Dion–Jacobson layered perovskite RbPb2Nb3O10 / r2SCAN meta-GGA / computed least direct gap: 2.57 eV / computed band gap with spin-orbit coupling: 1.82 eV; vs measured: band gap = 2.6 eV
C24H38N4NiO4P2S4 [P-1] / r²SCAN+rVV10 shifted to the HSE06 gap / computed onset above band gap: 0.06 eV / onset of direct absorption at 10 per μm: 3.45 eV / direct absorption at 589 nm: 0.00 per μm / efficiency of an ideal solar cell 0.5 μm thick by direct absorption: 6.3 %
Sr6Bi2ON [#225] / r²SCAN+rVV10 / unscreened plasma energy of free electrons: 2.82 eV / lowest plasmon: 10.17 eV / sunlight absorbed by an opaque piece: 70 % / daylight through a 10 nm film: 76 % / mean interband ε2 from 800 to 2500 nm: 4.5
Gd2(CN2)NCl [#65] / r2SCAN meta-GGA / energy of formation: -1.54 eV/atom